DFT results

An H atom (neighbours Ga at 1.56 Å (which has 3 O); nearest O at 2.66 and 2.74 Å; H at 2.25 Å) at an O vacancy holding two H (charge 0; as two H on metals; the missing O was bonded to 1 In, 1 Ga and 1 Zn; nearest metals Ga at 1.7 Å, Zn at 2.1 Å, In at 2.3 Å, Ga at 3.3 Å and Ga at 3.7 Å) in a-InGaZnO (In:Ga:Zn = 1:4:1) was studied in LAK on r²SCAN geometries (remark: such values missed their lab check, which had only other elements; a learned potential made the glass), where its ²H C_Q equals 0.074 MHz and its EFG tensor asymmetry equals 0.14. Within r²SCAN + T-matrix and Boltzmann transport, O-site Cl in α-Ga2O3 in R-3c (charge +1, no free-carrier scattering, 1e20 defects/cm³, averaged over directions) (remark: this method missed its lab check on dopants that give free carriers; the defect's scattering is probably a little low) is found to have a κ_lat at room temperature with boundary scattering (L = 20 nm) of 5.50 W/m-K, a κ_lat at room temperature with boundary scattering (L = 100 nm) of 8.39 W/m-K and a κ_lat at room temperature with boundary scattering (L = 1000 nm) of 12.4 W/m-K. P on Te's site next to P on Te's site in zinc-blende CdTe in F-43m (charge +2, C1 symmetry, further mode above the host's phonon bands: the 3rd highest of 3, largest on a Te with 4 Cd as neighbours) was studied in r2SCAN, where its harmonic frequency equals 166 cm⁻¹. Mg on In's site next to N on O's site in bixbyite In2O3 in Ia-3 (charge +2, spin 1, on the In site with 6 O at a mean 2.19 Å, about C1 symmetry, nucleus: N with 1 O at 1.26 Å, 1 Mg at 2.33 Å and 2 In at 2.51 to 2.55 Å, part of the defect and with the most spin) was studied in r²SCAN on HSE06 geometries, where its C_Q(¹⁴N) equals 2.13 MHz and its Voronoi spin population of the atom equals 1.217 electrons. Within r²SCAN+rVV10//rev-vdW-DF2, H2O2(a) → OOH(a) + H(a) on Ir(111) precovered with 1.9 hexafluoroacetylacetonato ligands/nm² (1.61 nm² cell, hfac: hexafluoroacetylacetonate) (remark: the same calculation in rev-vdW-DF2 missed its lab check on clean surfaces' barriers; the barrier may be far too high, as the path may not begin at the reactant's lowest pose; only an estimate, as no saddle converged; a reactant or product has no intact minimum; the clean surface's cell may differ in width; further bonds break past the saddle) is found to have a difference in gas-referenced transition-state energy between the covered and clean surfaces (covered − clean) of -0.23 eV. Within r2SCAN, In-site Cu in InP (charge -2) (remark: such values missed their lab check, which had only other elements; one k-point can split like atoms by about 0.3 eV) is found to have an initial-state P 2p core-level binding-energy shift relative to the perfect crystal, averaged over 4 atoms 2.3 Å from the defect center of -0.74 eV and an initial-state In 3d core-level binding-energy shift relative to the perfect crystal, averaged over 11 atoms 4.1 Å from the defect center of -0.55 eV. Zn-site Cr in ordered Mg0.5Zn0.5O in Pmc21 (an ordered alloy) was studied in HSE06 (remark: this method missed its lab check), where its highest stable charge state equals 2 e and its minimum stable charge state equals 0.00 e. An Y–vacancy defect pair (Y_Al–V_Al) in AlN (charge -2, spin 1/2, about Cs symmetry, nucleus: Al with 5 N at 1.86 to 2.23 Å, 1.86 Å from the atom with the most spin) was studied in DD-PBE0 on HSE06 geometries (remark: the isotropic part lacks core polarization), where its isotropic hyperfine parameter a for ²⁷Al equals -32.2 MHz and its ²⁷Al dipolar hyperfine coupling b (A_∥ = a_iso + 2b) equals 0.80 MHz. Within HSE06 on r²SCAN geometries, an O atom (bonded to 2 Ga and 2 Zn; 2.74 Å from the defect) at an O vacancy holding two H (charge +2; as one H on metal and a hydroxyl; the missing O was bonded to 2 Ga and 1 Zn; nearest metals Ga at 1.9 Å, Ga at 1.9 Å, Ga at 2.9 Å, Zn at 3.0 Å and Zn at 3.3 Å) in amorphous Ga-Zn oxide (Ga:Zn = 1:2) (remark: such values missed their lab check; a learned potential made the glass) is found to have a ¹⁷O quadrupole coupling constant (C_Q) of 2.23 MHz. Within r²SCAN-D4//ωB97X-D3(BJ), the gas-phase dissociative ionization e⁻ + Cu(nacnac)(CNMe) → Cu(nacnac)⁺ + CNMe + 2 e⁻ (CNMe: methyl isocyanide, nacnac: N,N'-dimethyl-2,4-pentanediiminato) (remark: not checked against measurements) is found to have a thermochemical threshold E_th(0 K) of 8.50 eV. An O atom (bonded to 2 In and 1 Ga at 1.80 to 2.12 Å) in amorphous In-Ga-Zn oxide (In:Ga:Zn = 10:1:1) (defect-free, quenched sample 6) was studied in HSE06 on r²SCAN geometries (remark: such values missed their lab check; a learned potential made the glass), where its ¹⁷O quadrupole coupling constant (C_Q) equals 5.16 MHz. an adlayer of AlCl on Al/Cu-terminated η2-CuAl(001) (axes b < c < a) (1.23 nm² cell) was studied in RPBE//rev-vdW-DF2 (remark: not checked against measurements), where its E_ads per adsorbate at 0.8 nm⁻² (average, negative = bound) equals -1.42 eV, its E_ads per adsorbate at 1.6 nm⁻² (average, negative = bound) equals -1.68 eV, its E_ads per adsorbate at 2.4 nm⁻² (average, negative = bound) equals -1.66 eV, its E_ads per adsorbate at 3.2 nm⁻² (average, negative = bound) equals -1.72 eV, its E_ads per adsorbate at 4.1 nm⁻² (average, negative = bound) equals -1.67 eV and its E_ads per adsorbate at 5.7 nm⁻² (average, negative = bound) equals -1.64 eV. Within rev-vdW-DF2 on r²SCAN+rVV10 geometries, the reaction Si-CH3 + H2S → Si-SH + CH4 of one molecule with one Si-CH3 bond in Si27C18O45H54 model of porous organosilicate glass (SiCOH) with two methyls for every three silicon atoms (lowest found in a search over such bonds) (remark: the same calculation in r2SCAN+rVV10 missed its lab check on reaction energies; the glass is a bond-switching model) is found to have a net reaction energy (zero at infinitely separated molecule and glass, byproduct evolved as free gas, exothermic negative) of -0.68 eV. interstitial H in amorphous In-Ga-Zn-O with an In:Ga:Zn atomic ratio of 1:1:2 (162-atom sample no. 6) was studied in DD-PBE0 + transition-state theory with r²SCAN prefactors (remark: a learned potential made the glass; the activation energy is too high, to judge by measurements), where its activation energy of the defect's diffusivity at charge +1, 100 to 400 °C equals 1.13 eV and its log₁₀(D₀ / cm² s⁻¹) for charge state +1, 100–400 °C equals -1.7. Within r2SCAN, S substituting for Si at the (211) twin boundary in C11b MoSi2 (one solute atom per 0.85 nm²) (remark: not checked against measurements) is found to have a FS segregation energy of the solute from a substitutional site in bulk MoSi2, minimum-energy site on either fracture surface (negative = bound) of -2.76 eV. A N–H defect pair (N_O–H_i) in InGaZnO4 in P2/m (with its cations ordered, on the O site with 2 Ga + 2 Zn neighbours at a mean 2.03 Å, net spin 1 μB at charge +1 and 0 μB at charge 0, in a metastable form at charge 0) was studied in DD-r²SCAN + one-dimensional multiphonon theory with HSE06 coupling (remark: one charge is never the lowest (negative U); the pair isn't bound at some charges; depends on where the coupling is taken; such values missed their lab check badly, and real capture can be far faster), where its direct non-radiative multiphonon capture cross-section for electrons at room temperature, defect initially in charge state +1 equals 2.5e-15 cm² and its σ_p (direct multiphonon, 300 K, q = 0) equals 2.8e-17 cm².